Calculated properties

rhombohedral IrCo3GeSi3 (#146) | DFT-PBEsol | Hill-averaged shear modulus G_H: 98.66 GPa | isotropic Young's modulus in the Voigt–Reuss–Hill (VRH) scheme: 259.6 GPa | C11: 357.7 GPa | C12: 166.7 GPa | C13: 165.6 GPa | C33: 399.3 GPa
rhombohedral Mg2In3AlO8 (#166) | PET-OMAD-S (machine-learned potential) | Hill-averaged shear modulus G_H: 55.41 GPa | isotropic Young's modulus in the Voigt–Reuss–Hill (VRH) scheme: 147.4 GPa | C11: 229.9 GPa | C12: 109.3 GPa | C13: 103.0 GPa | C33: 211.6 GPa
monoclinic Pt4Pd3Au5 (#8) | PET-OMAD-S (machine-learned potential) | Hill-averaged shear modulus G_H: 45.51 GPa | isotropic Young's modulus in the Voigt–Reuss–Hill (VRH) scheme: 127.2 GPa | highest zone-center phonon frequency of the computed cell: 201.7 cm^-1 | ΔH_mix relative to PtPd2 (P-3m1) and PtAu2 (P-3m1): -31.72 meV per atom | Poisson's ratio from the Hill-averaged bulk and shear moduli: 0.398 | aggregate compressional wave velocity V_P: 3.811 km s⁻¹
tetragonal LaLuCu2O2S2 (#99) | MACE-MPA-0+D3(BJ) (machine-learned potential) | Hill-averaged shear modulus G_H: 30.80 GPa | isotropic Young's modulus in the Voigt–Reuss–Hill (VRH) scheme: 83.61 GPa | C11: 179.7 GPa | C12: 50.89 GPa | C13: 66.12 GPa | C33: 153.4 GPa
K2NiCl4 (P4/mmm) | DFT (LDA) | Hill-averaged shear modulus G_H: 11.80 GPa | isotropic Young's modulus in the Voigt–Reuss–Hill (VRH) scheme: 29.62 GPa | C11: 40.28 GPa | C12: 6.34 GPa | C13: 13.71 GPa
tetragonal CaAl2Te4 (#125) | SevenNet-l3i5 (machine-learned potential) | Hill-averaged shear modulus G_H: 12.16 GPa | isotropic Young's modulus in the Voigt–Reuss–Hill (VRH) scheme: 31.60 GPa | C11: 31.19 GPa | C12: 23.78 GPa | C13: 15.33 GPa | C33: 73.71 GPa
Pb2CdSe3 (P-3m1) | PET-OMAD-S (machine-learned potential) | Hill-averaged shear modulus G_H: 20.72 GPa | isotropic Young's modulus in the Voigt–Reuss–Hill (VRH) scheme: 55.17 GPa | C11: 79.56 GPa | C12: 40.03 GPa | C13: 44.42 GPa | C33: 73.61 GPa
hexagonal KLiTe (#187) | optPBE-vdW | Hill-averaged shear modulus G_H: 12.32 GPa | isotropic Young's modulus in the Voigt–Reuss–Hill (VRH) scheme: 30.35 GPa | C11: 46.76 GPa | C12: 14.11 GPa | C13: 6.00 GPa